Relaxed structures from a DFT study of these cases:
- an In vacancy with added H near the interface of amorphous HfO2 on amorphous In2O3
- an In vacancy near the interface of amorphous HfO2 on amorphous In2O3

They can include metastable forms and reference structures, such as a clean host or a free molecule. Learned potentials proposed many of the starting structures, and made any amorphous part.

A periodic cell (Hf40In51O158, charge +1), relaxed in r2SCAN:
249
Lattice="11 0 0 0 11 0 0 0 26.2338" pbc="T T T"
O 10.888 9.496 0.014
O 9.537 7.124 0.223
Hf 7.723 8.153 0.186
Hf 5.688 5.417 0.33
O 5.857 9.447 0.271
O 0.024 4.603 0.456
In 1.872 5.705 0.517
O 3.987 6.393 0.53
In 9.849 0.247 0.596
O 1.093 0.816 0.581
O 7.747 0.902 0.742
O 2.757 3.675 1.001
O 2.829 9.645 1.114
In 5.763 0.318 1.406
In 0.808 2.914 1.424
In 4.344 8.248 1.389
O 3.821 1.258 1.607
O 8.71 9.334 1.64
O 6.614 7.139 1.657
O 9.952 1.983 1.881
In 10.768 8.302 1.871
In 7.964 2.825 2.049
O 5.644 4.556 2.118
O 1.558 7.211 2.079
In 2.174 0.124 2.445
O 6.148 1.979 2.675
In 4.24 3.035 2.713
O 1.079 4.725 2.942
O 8.29 4.627 3.15
O 0.264 10.139 3.082
O 5.708 10.117 3.231
O 1.433 1.925 3.295
In 7.55 9.085 3.302
O 4.326 7.429 3.374
In 6.518 5.896 3.463
In 10.21 5.296 3.62
O 10.02 7.412 3.691
In 2.424 6.382 3.781
In 10.367 1.363 3.891
O 8.328 1.877 4.088
O 3.573 4.449 4.208
O 7.162 7.529 4.53
O 2.79 10.475 4.46
In 6.437 0.851 4.56
O 4.431 1.92 4.662
In 1.627 3.564 4.685
O 10.481 3.362 4.766
In 4.341 8.948 4.853
O 7.998 10.298 4.941
In 0.912 9.533 5.024
O 2.347 7.976 5.308
In 8.36 3.542 5.434
O 6.471 4.919 5.41
O 1.34 5.546 5.598
In 9.004 7.495 5.612
O 10.854 0.43 5.679
O 9.305 5.462 5.706
In 4.874 3.602 5.839
In 3.311 0.788 6.082
O 5.221 10.57 6.148
O 6.778 2.317 6.211
O 1.978 2.522 6.45
O 10.471 8.818 6.453
In 9.139 10.53 6.617
O 4.724 7.773 6.668
In 10.825 4.902 7.049
In 2.715 6.633 7.013
In 6.126 6.194 7.13
O 7.652 7.77 7.187
O 4.274 5.064 7.282
O 9.754 3.033 7.446
In 0.469 1.561 7.524
O 4.309 2.161 7.541
O 2.049 10.81 7.522
In 5.935 9.198 7.794
In 6.155 1.253 7.864
O 7.599 10.683 8.077
O 1.659 4.955 8.158
O 10.319 0.028 8.343
O 10.172 6.396 8.392
In 3.075 3.538 8.539
In 0.502 9.182 8.497
O 7.329 5.06 8.617
O 1.819 7.605 8.64
O 4.998 10.734 9.038
In 8.33 7.074 9.106
O 6.159 7.685 9.235
In 2.914 0.281 9.442
O 1.663 2.067 9.375
In 8.817 3.4 9.35
O 6.792 2.232 9.608
O 9.676 8.796 9.679
In 0.801 5.982 9.769
In 8.931 10.769 9.948
O 10.585 4.238 9.989
In 6.111 4.33 10.208
O 4.115 4.021 10.256
O 1.501 9.998 10.251
O 9.491 1.679 10.646
In 5.909 0.554 10.835
In 0.52 2.78 11.127
O 7.329 9.94 11.132
O 3.896 0.851 11.215
O 8.041 7.089 11.245
O 3.767 7.38 11.202
O 7.92 4.103 11.271
In 5.88 7.865 11.287
O 1.73 4.808 11.508
O 0.563 7.221 11.518
In 2.198 8.603 11.539
In 9.704 8.184 11.746
O 5.833 5.766 11.77
In 3.718 5.403 11.957
In 8.399 2.432 12.41
O 10.406 10.004 12.483
O 6.766 1.129 12.595
In 3.456 2.069 12.783
O 10.274 3.613 12.772
In 7.747 5.597 12.843
O 1.385 1.937 12.902
In 0.224 5.5 12.882
O 4.441 3.766 13.148
O 5.696 8.805 13.196
O 2.836 9.143 13.412
In 7.278 10.206 13.421
O 9.574 6.721 13.457
O 9.433 9.598 13.577
O 9.256 1.65 14.113
O 7.211 3.643 14.092
O 3.904 6.163 14.152
O 3.798 0.964 14.471
Hf 0.062 2.59 14.528
O 1.068 4.542 14.493
In 2.071 10.665 14.523
O 6.708 6.124 14.57
Hf 4.286 8.188 14.673
Hf 5.386 4.426 14.817
O 0.911 7.191 14.85
O 6.909 0.379 15.217
Hf 9.943 8.07 15.173
O 7.997 8.731 15.2
O 0.479 0.607 15.255
O 0.959 8.586 15.386
Hf 7.948 2.321 15.572
Hf 2.392 5.577 15.585
O 9.615 3.693 15.665
O 3.485 3.924 15.883
O 3.486 9.873 15.978
O 5.615 8.341 16.081
Hf 4.858 0.707 16.173
O 5.83 2.682 16.157
O 9.212 6.571 16.33
O 3.151 7.32 16.299
Hf 7.015 7.048 16.407
O 0.854 2.615 16.568
O 9.104 0.963 16.651
O 5.605 5.44 16.669
Hf 8.012 10.252 16.651
O 9.967 9.437 16.834
Hf 0.075 0.913 17.346
Hf 9.318 4.777 17.302
O 1.728 5.167 17.429
Hf 2.219 8.695 17.37
O 7.939 3.296 17.484
O 6.114 10.753 17.505
O 3.589 1.234 17.591
Hf 2.502 3.209 17.659
O 7.743 8.466 17.84
O 1.38 10.473 17.877
Hf 6.169 4.093 17.98
O 0.623 7.61 18.135
O 7.555 5.721 18.205
O 4.344 3.505 18.538
O 10.565 4.528 18.794
Hf 9.88 8.678 18.792
O 8.399 10.495 18.81
O 1.463 1.758 18.925
O 10.053 1.638 19.065
O 3.147 9.088 19.119
Hf 6.492 9.731 19.17
Hf 2.869 0.234 19.372
Hf 1.169 5.91 19.371
O 5.782 7.901 19.394
O 3.123 6.288 19.622
O 2.076 3.96 19.656
O 9.066 7.221 19.877
O 4.879 10.764 19.945
Hf 0.191 3.007 20.142
O 6.09 4.532 20.062
Hf 7.124 6.456 20.175
O 10.43 9.934 20.244
Hf 8.907 0.676 20.43
Hf 4.047 3.75 20.515
Hf 3.999 7.719 20.507
O 7.165 1.85 20.6
O 0.504 7.472 20.671
O 3.628 1.771 20.765
O 7.138 10.297 21.074
O 0.241 4.968 21.206
O 1.893 10.809 21.181
O 8.385 5.192 21.276
O 9.535 2.563 21.359
Hf 5.579 0.842 21.54
O 5.454 6.692 21.492
Hf 0.813 9.157 21.726
Hf 7.422 3.541 21.832
Hf 9.875 6.574 21.832
O 1.052 2.523 22.002
O 3.155 4.759 22.005
O 7.783 7.653 21.968
O 2.77 8.144 22.033
O 5.332 2.913 22.14
O 9.305 0.176 22.371
O 10 8.567 22.638
O 4.233 10.976 22.74
Hf 2.435 1.109 22.831
Hf 8.039 9.601 22.88
Hf 1.288 4.487 23.035
O 6.439 4.821 23.202
O 0.647 6.505 23.228
Hf 10.205 1.845 23.287
Hf 6.464 6.84 23.345
O 6.769 0.368 23.532
O 8.171 2.814 23.519
Hf 4.422 4.428 23.617
O 6.167 8.87 23.644
O 0.781 0.641 23.809
O 2.979 2.844 23.831
O 1.157 9.081 23.812
O 9.21 6.312 23.875
O 4.538 6.472 23.924
O 10.731 3.704 24.038
Hf 2.626 7.348 23.976
O 2.487 5.258 24.532
Hf 5.028 10.335 24.527
Hf 10.487 7.899 24.664
O 8.603 9.051 24.797
O 3.124 0.44 24.874
O 3.546 8.924 24.903
O 9.346 1.174 25.025
Hf 7.419 1.812 25.104
In 9.421 4.836 25.386
O 6.887 6.587 25.39
O 5.01 3.868 25.49
O 5.489 1.123 25.613
O 1.318 7.433 25.614
Hf 1.807 10.068 25.577
In 3.561 2.238 25.882
O 7.816 3.681 26.224

A periodic cell (Hf40In51O158, charge +1), relaxed in r2SCAN:
249
Lattice="11 0 0 0 11 0 0 0 26.2338" pbc="T T T"
O 10.89 9.496 0.014
O 9.537 7.124 0.223
Hf 7.723 8.155 0.186
Hf 5.685 5.419 0.329
O 5.859 9.45 0.269
O 0.024 4.603 0.456
In 1.872 5.706 0.518
O 3.986 6.396 0.532
In 9.85 0.247 0.596
O 1.095 0.816 0.582
O 7.748 0.902 0.743
O 2.758 3.675 1.001
O 2.832 9.644 1.116
In 5.764 0.32 1.405
In 0.808 2.914 1.424
In 4.35 8.249 1.394
O 3.821 1.258 1.607
O 8.71 9.335 1.64
O 6.609 7.145 1.658
O 9.953 1.983 1.881
In 10.767 8.302 1.872
In 7.965 2.827 2.048
O 5.644 4.558 2.117
O 1.557 7.212 2.081
In 2.175 0.124 2.445
O 6.148 1.981 2.674
In 4.24 3.036 2.712
O 1.078 4.725 2.942
O 8.289 4.629 3.149
O 0.265 10.139 3.082
O 5.707 10.117 3.229
O 1.434 1.924 3.295
In 7.549 9.085 3.302
O 4.327 7.428 3.378
In 6.515 5.898 3.463
In 10.209 5.296 3.62
O 10.019 7.411 3.692
In 2.423 6.382 3.782
In 10.367 1.363 3.891
O 8.327 1.878 4.087
O 3.572 4.449 4.209
O 7.161 7.529 4.531
O 2.79 10.475 4.46
In 6.437 0.852 4.56
O 4.432 1.92 4.661
In 1.627 3.564 4.686
O 10.48 3.362 4.766
In 4.34 8.947 4.855
O 7.998 10.299 4.94
In 0.911 9.534 5.024
O 2.346 7.976 5.309
In 8.36 3.542 5.434
O 6.47 4.92 5.411
O 1.34 5.546 5.599
In 9.003 7.494 5.612
O 10.854 0.431 5.679
O 9.304 5.461 5.707
In 4.874 3.602 5.839
In 3.311 0.788 6.082
O 5.221 10.57 6.148
O 6.778 2.317 6.211
O 1.978 2.522 6.45
O 10.47 8.818 6.453
In 9.139 10.53 6.617
O 4.723 7.772 6.67
In 10.825 4.902 7.05
In 2.714 6.633 7.014
In 6.125 6.194 7.131
O 7.652 7.769 7.188
O 4.274 5.063 7.283
O 9.754 3.033 7.446
In 0.469 1.561 7.524
O 4.309 2.16 7.541
O 2.048 10.81 7.522
In 5.935 9.197 7.795
In 6.155 1.253 7.864
O 7.599 10.683 8.077
O 1.659 4.955 8.158
O 10.319 0.028 8.343
O 10.173 6.396 8.392
In 3.075 3.538 8.54
In 0.501 9.181 8.498
O 7.329 5.059 8.617
O 1.819 7.605 8.641
O 4.998 10.734 9.038
In 8.33 7.074 9.107
O 6.159 7.683 9.235
In 2.913 0.28 9.442
O 1.663 2.067 9.376
In 8.817 3.399 9.35
O 6.792 2.232 9.608
O 9.675 8.796 9.679
In 0.801 5.981 9.769
In 8.931 10.769 9.948
O 10.585 4.238 9.989
In 6.111 4.33 10.209
O 4.115 4.02 10.256
O 1.5 9.998 10.252
O 9.491 1.678 10.646
In 5.909 0.554 10.835
In 0.52 2.779 11.128
O 7.329 9.939 11.132
O 3.896 0.85 11.216
O 8.041 7.088 11.246
O 3.768 7.379 11.202
O 7.921 4.103 11.271
In 5.881 7.865 11.287
O 1.73 4.807 11.508
O 0.564 7.22 11.518
In 2.199 8.602 11.538
In 9.705 8.184 11.746
O 5.834 5.766 11.77
In 3.718 5.402 11.958
In 8.4 2.431 12.411
O 10.406 10.003 12.486
O 6.766 1.129 12.595
In 3.456 2.069 12.783
O 10.275 3.613 12.772
In 7.748 5.597 12.843
O 1.385 1.936 12.902
In 0.224 5.499 12.882
O 4.442 3.765 13.148
O 5.696 8.803 13.197
O 2.836 9.142 13.412
In 7.279 10.206 13.421
O 9.575 6.721 13.457
O 9.432 9.598 13.579
O 9.257 1.65 14.113
O 7.212 3.642 14.092
O 3.904 6.162 14.152
O 3.798 0.963 14.471
Hf 0.062 2.589 14.528
O 1.069 4.541 14.493
In 2.071 10.664 14.522
O 6.708 6.123 14.57
Hf 4.287 8.187 14.673
Hf 5.387 4.425 14.817
O 0.911 7.19 14.85
O 6.909 0.378 15.217
Hf 9.944 8.069 15.173
O 7.998 8.729 15.201
O 0.48 0.606 15.255
O 0.959 8.586 15.387
Hf 7.949 2.32 15.572
Hf 2.392 5.576 15.585
O 9.615 3.692 15.665
O 3.485 3.923 15.883
O 3.486 9.872 15.978
O 5.615 8.34 16.081
Hf 4.858 0.706 16.172
O 5.831 2.681 16.157
O 9.212 6.57 16.33
O 3.152 7.319 16.3
Hf 7.016 7.048 16.407
O 0.854 2.615 16.568
O 9.104 0.963 16.651
O 5.605 5.439 16.669
Hf 8.013 10.251 16.652
O 9.968 9.436 16.834
Hf 0.075 0.912 17.346
Hf 9.319 4.776 17.302
O 1.729 5.167 17.429
Hf 2.22 8.694 17.37
O 7.94 3.295 17.484
O 6.114 10.753 17.505
O 3.59 1.233 17.591
Hf 2.503 3.208 17.659
O 7.744 8.465 17.84
O 1.381 10.473 17.877
Hf 6.17 4.093 17.98
O 0.624 7.609 18.135
O 7.556 5.72 18.206
O 4.345 3.504 18.538
O 10.566 4.527 18.795
Hf 9.88 8.677 18.792
O 8.4 10.494 18.81
O 1.464 1.758 18.925
O 10.053 1.637 19.065
O 3.148 9.087 19.119
Hf 6.493 9.731 19.171
Hf 2.869 0.234 19.372
Hf 1.169 5.91 19.371
O 5.782 7.9 19.395
O 3.124 6.287 19.623
O 2.077 3.96 19.656
O 9.068 7.22 19.877
O 4.88 10.763 19.945
Hf 0.192 3.006 20.141
O 6.091 4.532 20.063
Hf 7.125 6.455 20.175
O 10.431 9.933 20.244
Hf 8.908 0.676 20.429
Hf 4.047 3.75 20.515
Hf 3.999 7.718 20.507
O 7.166 1.849 20.6
O 0.506 7.472 20.672
O 3.629 1.771 20.765
O 7.138 10.297 21.074
O 0.241 4.968 21.206
O 1.893 10.809 21.181
O 8.385 5.191 21.276
O 9.536 2.563 21.359
Hf 5.58 0.842 21.54
O 5.455 6.691 21.494
Hf 0.814 9.157 21.727
Hf 7.423 3.541 21.832
Hf 9.876 6.574 21.833
O 1.053 2.523 22.003
O 3.155 4.759 22.005
O 7.784 7.653 21.968
O 2.771 8.143 22.034
O 5.332 2.912 22.141
O 9.306 0.176 22.371
O 10.001 8.567 22.639
O 4.234 10.976 22.74
Hf 2.436 1.108 22.831
Hf 8.04 9.601 22.88
Hf 1.288 4.487 23.035
O 6.441 4.82 23.203
O 0.647 6.505 23.229
Hf 10.206 1.845 23.286
Hf 6.466 6.84 23.346
O 6.769 0.367 23.532
O 8.172 2.813 23.518
Hf 4.423 4.427 23.617
O 6.168 8.87 23.645
O 0.782 0.641 23.809
O 2.979 2.844 23.831
O 1.157 9.081 23.812
O 9.209 6.312 23.875
O 4.54 6.472 23.926
O 10.732 3.704 24.038
Hf 2.627 7.347 23.977
O 2.487 5.258 24.532
Hf 5.029 10.335 24.527
Hf 10.488 7.899 24.664
O 8.604 9.052 24.797
O 3.125 0.439 24.874
O 3.547 8.924 24.902
O 9.347 1.173 25.025
Hf 7.42 1.812 25.104
In 9.421 4.836 25.386
O 6.888 6.587 25.391
O 5.009 3.869 25.49
O 5.49 1.124 25.612
O 1.319 7.434 25.614
Hf 1.81 10.066 25.579
In 3.56 2.238 25.883
O 7.817 3.68 26.224

A periodic cell (Hf40In51O158, net moment 1 μB), relaxed in r2SCAN:
249
Lattice="11 0 0 0 11 0 0 0 26.2338" pbc="T T T"
O 7.768 3.744 0.025
O 10.88 9.497 0.011
O 9.536 7.122 0.221
Hf 7.709 8.145 0.188
Hf 5.764 5.373 0.345
O 5.839 9.423 0.3
O 0.029 4.596 0.439
In 1.889 5.686 0.473
O 4.034 6.344 0.498
In 9.827 0.237 0.606
O 1.074 0.816 0.585
O 7.726 0.907 0.75
O 2.748 3.669 0.998
O 2.806 9.651 1.105
In 4.278 8.213 1.337
In 5.743 0.297 1.426
In 0.793 2.913 1.424
O 3.802 1.247 1.615
O 8.696 9.336 1.635
O 6.683 7.068 1.654
O 9.934 1.98 1.883
In 10.765 8.271 1.859
O 1.582 7.192 2.034
In 7.945 2.819 2.069
O 5.638 4.524 2.14
In 2.157 0.115 2.452
O 6.133 1.955 2.688
In 4.225 3.014 2.726
O 1.058 4.706 2.931
O 0.263 10.102 3.059
O 8.285 4.613 3.158
O 1.417 1.915 3.288
O 4.33 7.409 3.325
In 7.54 9.053 3.295
O 5.694 10.097 3.253
In 6.516 5.871 3.48
In 10.202 5.281 3.648
In 2.42 6.346 3.741
O 10.011 7.397 3.689
In 10.353 1.36 3.887
O 8.313 1.863 4.097
O 3.552 4.437 4.206
O 7.155 7.513 4.541
O 2.774 10.453 4.464
In 6.416 0.833 4.568
O 4.399 1.898 4.663
In 1.61 3.549 4.686
O 10.47 3.343 4.767
In 4.327 8.927 4.815
O 7.98 10.288 4.91
In 0.893 9.485 5.003
O 2.333 7.934 5.24
O 6.452 4.902 5.423
In 8.343 3.506 5.465
O 10.858 0.395 5.646
O 1.28 5.524 5.569
In 8.981 7.459 5.641
O 9.276 5.432 5.707
In 4.858 3.579 5.843
In 3.286 0.753 6.103
O 6.745 2.29 6.209
O 5.203 10.567 6.173
O 1.954 2.483 6.433
O 10.448 8.785 6.429
O 4.698 7.765 6.609
In 9.135 10.5 6.566
In 2.679 6.585 6.954
In 10.778 4.856 7.066
In 6.074 6.188 7.147
O 7.616 7.764 7.216
O 4.234 5.049 7.258
O 9.669 2.975 7.394
In 0.455 1.529 7.506
O 4.287 2.157 7.517
O 2.045 10.769 7.553
In 5.871 9.175 7.797
In 6.101 1.208 7.85
O 7.577 10.672 8.014
O 1.627 4.891 8.113
O 10.331 10.975 8.28
O 10.136 6.395 8.359
In 3.026 3.475 8.539
O 1.789 7.537 8.549
In 0.475 9.097 8.538
O 7.293 5.037 8.598
In 8.303 7.057 9.118
O 4.951 10.717 9.089
O 5.994 7.607 9.186
In 8.742 3.371 9.32
O 1.609 2.002 9.35
In 2.813 0.176 9.533
O 6.712 2.22 9.587
In 0.789 5.917 9.733
O 9.642 8.807 9.696
O 10.557 4.152 9.842
In 8.907 10.795 9.8
O 4.069 4.044 10.208
In 6.057 4.338 10.186
O 1.451 9.852 10.327
O 9.402 1.648 10.607
O 7.138 9.87 10.803
In 5.749 0.675 10.859
In 0.456 2.756 11.085
O 3.76 0.959 11.242
O 7.859 4.065 11.243
O 7.918 7.095 11.183
In 5.668 7.783 11.24
O 3.531 7.353 11.333
O 0.41 7.057 11.405
O 1.664 4.678 11.474
O 5.74 5.726 11.768
In 9.62 8.172 11.794
O 8.251 9.943 11.829
In 1.872 8.535 11.877
In 3.624 5.336 11.957
In 8.319 2.391 12.402
O 6.695 1.047 12.588
O 10.205 3.584 12.723
O 1.202 1.711 12.803
In 7.706 5.601 12.798
In 3.23 2.096 12.894
In 0.214 5.437 12.948
O 4.406 3.7 13.144
O 5.692 8.768 13.111
O 10.947 9.046 13.172
O 9.468 6.652 13.385
O 2.968 9.105 13.53
In 7.12 10.201 13.632
O 9.19 1.594 14.093
O 7.185 3.65 14.053
O 3.938 6.1 14.165
O 1.346 4.129 14.298
Hf 0.029 2.576 14.456
O 3.679 0.982 14.561
O 6.692 6.144 14.551
O 0.841 6.649 14.588
Hf 4.376 8.127 14.705
In 2.089 10.541 14.677
Hf 5.347 4.443 14.803
Hf 10.418 8.095 14.902
O 8.556 9.206 14.935
O 6.846 0.484 15.277
O 0.524 0.706 15.363
Hf 2.32 5.549 15.484
Hf 7.931 2.377 15.568
O 9.687 3.739 15.601
O 1.012 9.02 15.705
O 5.969 8.494 15.834
O 3.519 3.931 15.917
O 3.685 9.851 16.068
Hf 4.851 0.68 16.21
O 5.855 2.759 16.198
O 9.236 6.646 16.227
O 3.195 7.276 16.274
Hf 7.144 7.013 16.382
O 0.891 2.427 16.491
O 9.058 1.077 16.683
O 5.649 5.52 16.668
Hf 8.096 10.293 16.657
Hf 9.394 4.865 17.216
O 10.082 9.837 17.184
O 1.612 5.093 17.335
Hf 2.215 8.688 17.31
O 7.993 3.418 17.418
Hf 10.984 0.782 17.503
O 6.137 10.753 17.516
O 3.618 1.277 17.64
Hf 2.545 3.199 17.635
O 7.868 8.51 17.754
Hf 6.195 4.142 17.945
O 1.501 10.51 17.969
O 0.623 7.583 18.1
O 7.604 5.773 18.195
O 4.35 3.571 18.524
O 10.546 4.539 18.788
O 1.424 1.782 18.94
Hf 9.96 8.693 18.857
O 8.326 10.557 18.905
O 10.01 1.66 19.117
O 3.168 9.106 19.147
Hf 6.492 9.758 19.175
Hf 1.157 5.909 19.326
O 5.807 7.9 19.335
Hf 2.874 0.239 19.379
O 2.081 3.98 19.626
O 3.109 6.302 19.556
O 9.019 7.27 19.914
O 4.897 10.809 19.943
O 6.112 4.545 20.049
Hf 0.182 3.033 20.141
Hf 7.123 6.47 20.163
O 10.451 9.997 20.281
Hf 8.87 0.704 20.487
Hf 4.053 3.778 20.502
Hf 3.986 7.731 20.451
O 7.154 1.886 20.639
O 0.456 7.524 20.6
O 3.632 1.81 20.778
O 7.092 10.322 21.137
O 0.248 5.005 21.182
O 1.903 10.833 21.212
O 8.387 5.219 21.293
O 9.527 2.6 21.396
Hf 5.562 0.875 21.542
O 5.454 6.723 21.462
Hf 0.827 9.175 21.724
Hf 9.863 6.608 21.823
Hf 7.42 3.577 21.855
O 1.05 2.555 22.004
O 3.151 4.782 21.989
O 7.774 7.679 22.005
O 2.762 8.15 21.996
O 5.327 2.954 22.153
O 9.284 0.204 22.422
O 10.002 8.594 22.638
O 4.236 0.007 22.759
Hf 2.425 1.135 22.836
Hf 8.028 9.619 22.906
Hf 1.282 4.516 23.009
O 6.429 4.859 23.207
O 0.673 6.552 23.174
Hf 10.196 1.881 23.312
Hf 6.419 6.877 23.329
O 6.771 0.393 23.595
O 8.155 2.855 23.554
Hf 4.413 4.446 23.613
O 6.155 8.898 23.676
O 0.772 0.68 23.827
O 2.981 2.865 23.831
O 1.161 9.113 23.805
O 9.254 6.328 23.882
O 4.5 6.503 23.874
Hf 2.612 7.371 23.949
O 10.729 3.747 24.028
O 2.476 5.275 24.518
Hf 5.014 10.357 24.543
Hf 10.483 7.917 24.658
O 8.606 9.065 24.814
O 3.111 0.46 24.879
O 3.534 8.937 24.909
O 9.342 1.23 25.062
Hf 7.397 1.823 25.118
In 9.412 4.858 25.399
O 6.875 6.6 25.365
O 5.019 3.865 25.475
O 5.469 1.126 25.649
O 1.307 7.429 25.593
Hf 1.789 10.095 25.576
In 3.561 2.251 25.886

A periodic cell (Hf40In51O158, charge +3, net moment 2 μB), relaxed in r2SCAN:
249
Lattice="11 0 0 0 11 0 0 0 26.2338" pbc="T T T"
O 10.882 9.464 0.026
Hf 7.719 8.145 0.194
Hf 5.574 5.438 0.296
O 9.522 7.14 0.285
O 5.846 9.464 0.26
O 1.107 0.759 0.548
O 10.972 4.553 0.501
In 1.848 5.62 0.515
In 9.788 0.182 0.568
O 3.896 6.414 0.597
O 7.731 0.87 0.713
O 2.724 3.627 0.979
In 0.782 2.78 1.243
O 2.737 9.529 1.19
In 5.775 0.322 1.388
In 4.401 8.272 1.415
O 3.824 1.224 1.586
O 6.529 7.24 1.695
O 8.663 9.361 1.667
O 9.939 1.92 1.82
In 10.672 8.373 1.899
In 7.979 2.833 2.002
O 5.613 4.582 2.079
O 1.502 7.232 2.127
In 2.179 0.13 2.441
O 6.156 2.003 2.632
In 4.233 3.031 2.679
O 1.15 5.079 2.879
O 8.301 4.682 3.014
O 0.258 10.188 3.1
O 1.445 2.019 3.197
O 5.683 10.146 3.249
In 7.501 9.08 3.338
In 6.561 5.893 3.408
O 4.306 7.51 3.423
In 10.179 5.361 3.54
O 9.984 7.464 3.692
In 10.385 1.388 3.831
In 2.512 6.46 3.891
O 8.352 1.938 4.057
O 3.572 4.466 4.176
In 6.45 0.912 4.519
O 2.777 10.542 4.462
O 4.442 1.948 4.629
O 10.518 3.447 4.572
In 1.628 3.637 4.621
O 7.165 7.5 4.561
In 4.332 9.036 4.893
O 7.952 10.343 4.951
In 0.911 9.615 5.063
O 6.497 4.905 5.338
In 8.412 3.553 5.442
O 2.348 8.056 5.369
O 1.391 5.577 5.616
In 9.021 7.513 5.646
O 10.815 0.504 5.655
O 9.335 5.479 5.665
In 4.872 3.638 5.809
In 3.288 0.87 6.069
O 6.796 2.342 6.17
O 5.209 10.642 6.209
O 1.94 2.588 6.393
O 10.449 8.881 6.441
In 9.109 10.581 6.614
O 4.739 7.839 6.702
In 6.17 6.247 6.968
In 10.856 4.979 7.057
In 2.747 6.685 7.066
O 4.312 5.128 7.246
O 7.626 7.829 7.195
O 9.734 3.111 7.367
In 0.449 1.616 7.489
O 4.295 2.238 7.491
O 2.024 10.87 7.483
In 6.128 1.272 7.784
In 5.907 9.268 7.841
O 7.59 10.737 8.139
O 1.673 5.029 8.19
O 10.316 0.072 8.315
O 10.188 6.514 8.319
In 3.06 3.583 8.523
In 0.461 9.183 8.494
O 7.31 5.185 8.562
O 1.833 7.662 8.655
In 8.334 7.14 9.107
O 4.962 10.871 9.099
O 1.601 2.139 9.33
In 8.779 3.469 9.304
In 2.809 0.324 9.433
O 6.255 7.952 9.381
O 6.732 2.381 9.473
O 9.68 8.828 9.67
In 0.771 6.081 9.779
O 10.533 4.342 9.915
In 8.955 10.839 9.928
In 6.094 4.473 10.137
O 4.121 4.023 10.237
O 1.492 9.98 10.237
O 9.48 1.772 10.591
In 5.653 1.019 10.75
In 0.459 2.906 11.094
O 3.684 1.004 11.228
O 7.86 4.086 11.229
O 8.026 6.981 11.228
O 3.681 7.298 11.178
In 5.778 7.759 11.345
O 1.66 4.851 11.506
O 0.472 7.305 11.533
In 2.184 8.614 11.581
O 8.294 9.938 11.698
O 5.791 5.715 11.837
In 9.558 8.257 11.781
In 3.668 5.338 11.973
O 6.738 1.089 12.404
In 8.386 2.435 12.387
O 10.177 3.717 12.786
In 7.792 5.547 12.844
O 1.23 2.032 12.877
In 3.271 2.083 12.915
In 0.187 5.574 12.914
O 0.55 10.05 12.971
O 5.709 8.801 13.134
O 4.4 3.709 13.157
O 10.54 9.34 13.431
In 7.188 10.263 13.423
O 9.549 6.788 13.52
O 2.958 9.056 13.451
O 7.169 3.556 14.046
O 9.242 1.622 14.082
O 3.956 6.117 14.18
O 3.743 0.906 14.501
Hf 0.027 2.613 14.545
O 1.066 4.572 14.499
O 6.776 6.041 14.607
In 2.081 10.535 14.629
Hf 4.346 8.145 14.699
Hf 5.382 4.376 14.807
O 0.996 7.191 14.903
O 8.36 9.082 14.86
O 6.86 0.417 15.183
O 0.528 0.648 15.291
Hf 10.047 8.043 15.281
O 1.07 8.547 15.521
Hf 7.933 2.304 15.576
O 9.56 3.703 15.639
Hf 2.431 5.551 15.609
O 3.471 3.864 15.872
O 5.882 8.405 15.896
O 3.588 9.811 16.035
Hf 4.848 0.665 16.188
O 5.834 2.684 16.175
O 3.28 7.279 16.346
O 9.176 6.553 16.35
Hf 7.01 6.916 16.453
O 9.095 0.926 16.63
O 0.783 2.644 16.617
Hf 8.02 10.219 16.59
O 5.582 5.409 16.693
O 10.002 9.418 16.877
Hf 0.086 0.862 17.342
Hf 9.319 4.73 17.323
O 1.764 5.154 17.448
Hf 2.288 8.616 17.444
O 7.948 3.253 17.504
O 6.148 10.731 17.482
O 3.589 1.217 17.597
Hf 2.488 3.167 17.663
O 7.754 8.432 17.738
O 1.44 10.419 17.84
Hf 6.165 4.041 17.997
O 7.556 5.665 18.23
O 0.647 7.569 18.157
O 4.336 3.478 18.545
O 10.573 4.503 18.806
Hf 9.903 8.65 18.826
O 8.423 10.421 18.808
O 1.462 1.702 18.926
O 10.047 1.601 19.054
Hf 6.512 9.688 19.143
O 3.175 9.058 19.192
Hf 2.885 0.199 19.381
Hf 1.18 5.868 19.394
O 5.802 7.851 19.397
O 3.131 6.268 19.643
O 2.076 3.915 19.663
O 9.039 7.211 19.884
O 4.917 10.759 19.904
Hf 0.19 2.961 20.137
O 6.088 4.486 20.081
Hf 7.122 6.41 20.212
O 10.459 9.908 20.262
Hf 8.914 0.627 20.418
Hf 4.045 3.701 20.52
O 7.176 1.802 20.595
Hf 4.017 7.676 20.556
O 0.491 7.439 20.688
O 3.624 1.725 20.778
O 7.144 10.234 21.063
O 0.248 4.929 21.218
O 1.909 10.753 21.188
O 8.402 5.146 21.281
O 9.545 2.516 21.354
Hf 5.595 0.792 21.532
O 5.468 6.656 21.539
Hf 7.435 3.492 21.824
Hf 9.876 6.539 21.848
Hf 0.823 9.115 21.757
O 1.057 2.476 22.001
O 3.168 4.73 22.013
O 7.799 7.594 21.997
O 5.344 2.863 22.144
O 2.771 8.075 22.078
O 9.302 0.131 22.363
O 10.005 8.527 22.665
O 4.239 10.916 22.725
Hf 2.448 1.058 22.817
Hf 8.04 9.559 22.877
Hf 1.294 4.44 23.033
O 6.459 4.768 23.216
Hf 10.222 1.785 23.268
O 0.626 6.448 23.259
Hf 6.502 6.784 23.39
O 6.771 0.316 23.51
O 8.201 2.779 23.507
Hf 4.44 4.374 23.607
O 6.173 8.814 23.662
O 0.792 0.565 23.784
O 2.993 2.793 23.824
O 9.181 6.272 23.91
O 1.159 9.005 23.853
O 4.572 6.404 24.016
Hf 2.633 7.289 24.022
O 10.764 3.633 24.065
O 2.485 5.205 24.542
Hf 5.031 10.292 24.516
Hf 10.479 7.845 24.693
O 8.6 9.025 24.811
O 3.129 0.379 24.875
O 3.546 8.873 24.947
O 9.352 1.116 25
Hf 7.424 1.766 25.072
In 9.407 4.741 25.349
O 6.889 6.554 25.449
O 4.984 3.844 25.503
O 5.487 1.103 25.575
Hf 1.81 10.018 25.581
O 1.298 7.354 25.656
In 3.578 2.192 25.856
O 7.835 3.598 26.183
